Formula, Symmetry, System, Functional, Mean density of states in a window of roughly ±0.2 eV centred on E_F [states/eV per atom], Spin polarization near E_F [%], Largest atomic spin magnetic moment [Bohr magnetons]
Hf4MnFe3(110) surface, "P4/mmm, no. 123", slab thickness = 11.0 Å, DFT (LDA), 0.873, -39.27, 2.509